Compound, Space group, Method, Conduction-band effective mass [m_e]
Ag2CdC2O6, "P-3, trigonal", DFT (LDA), 0.55